Computed values

* CaTa4Se8 (R-3m): DFT-r2SCAN mean Bader basin volume (Ca) 14.2 Å³, mean Bader basin volume (Ta) 13.9 Å³, mean Bader basin volume (Se) 30.2 Å³
* YRhIr2B2 (Cmmm): DFT-r2SCAN mean Bader basin volume (Y) 13.7 Å³, mean Bader basin volume (Rh) 15.8 Å³, mean Bader basin volume (Ir) 17.8 Å³, mean Bader basin volume (B) 7.3 Å³
* PbSc2S4 (Pnma): DFT-r2SCAN mean Bader basin volume (Pb) 22.7 Å³, mean Bader basin volume (Sc) 10.2 Å³, mean Bader basin volume (S) 27.2 Å³
* FrNiGaF6 (Imma): r²SCAN+U mean Bader basin volume (Fr) 39.5 Å³, mean Bader basin volume (Ni) 8.7 Å³, mean Bader basin volume (Ga) 6.4 Å³, mean Bader basin volume (F) 13.7 Å³
* TlCuZrTeS2 (Cmcm): r²SCAN+rVV10 mean Bader basin volume (Tl) 30.8 Å³, mean Bader basin volume (Cu) 13.3 Å³, mean Bader basin volume (Zr) 13.3 Å³, mean Bader basin volume (Te) 34.7 Å³, mean Bader basin volume (S) 28.5 Å³
* Cu2Ga (P-62m): DFT-r2SCAN mean Bader basin volume (Cu) 12.2 Å³, mean Bader basin volume (Ga) 13.2 Å³
* MgNiCo2O6 (P-1): r²SCAN+U mean Bader basin volume (Mg) 4.5 Å³, mean Bader basin volume (Ni) 8.7 Å³, mean Bader basin volume (Co) 6.8 Å³, mean Bader basin volume (O) 12.4 Å³
* Y2Hf2Sn2N (I4/mmm): DFT-r2SCAN mean Bader basin volume (Y) 17.6 Å³, mean Bader basin volume (Hf) 15.8 Å³, mean Bader basin volume (Sn) 37.4 Å³, mean Bader basin volume (N) 13.0 Å³
* PdVTe6 (P-1): r²SCAN+rVV10 mean Bader basin volume (Pd) 18.8 Å³, mean Bader basin volume (V) 11.6 Å³, mean Bader basin volume (Te) 31.1 Å³
* Sr3Lu4O9 (R3): DFT-r2SCAN mean Bader basin volume (Sr) 18.0 Å³, mean Bader basin volume (Lu) 12.1 Å³, mean Bader basin volume (O) 15.9 Å³
* Ag3Zn2Ga2 (C2/m): DFT-r2SCAN mean Bader basin volume (Ag) 17.7 Å³, mean Bader basin volume (Zn) 14.2 Å³, mean Bader basin volume (Ga) 16.1 Å³
* thallous chromate (Pnma): DFT-r2SCAN mean Bader basin volume (Tl) 27.6 Å³, mean Bader basin volume (Cr) 7.1 Å³, mean Bader basin volume (O) 15.9 Å³